Calculated properties

When the reaction Ru(CH2C(CH)CH2)* → Ru* + CH2C(CH)CH2* on Al/Ru-terminated RuAl(110) is calculated with rev-vdW-DF2 (remark: the barrier may be far too high, as the path may not begin at the reactant's lowest pose), the transition-state Ru–C bond length for the bond being broken is 3.01 Å, the transition-state imaginary-mode wavenumber with immobile slab atoms, sign dropped is 119 cm^-1, the net QTAIM charge on the adsorbate in the transition state is -1.44 e and the ΔE_ZPE‡ for the forward reaction is 0.00 eV.

When the reaction Ru(PhEt)(chd)* → Ru(PhEt)* + chd* on Ru(10-15) precovered with 1.2 PhEt per nm² (1.69 nm² cell, PhEt: ethylbenzene, chd: 1,3-cyclohexadiene) is calculated with rev-vdW-DF2 (remark: close to its periodic image, so may depend on the cell's size), the transition-state Ru–C bond length for the bond being broken is 2.40 Å, the transition-state imaginary-mode wavenumber with immobile slab atoms, sign dropped is 51 cm^-1, the net QTAIM charge on the adsorbate in the transition state is -0.92 e and the ΔE_ZPE‡ for the forward reaction is 0.01 eV.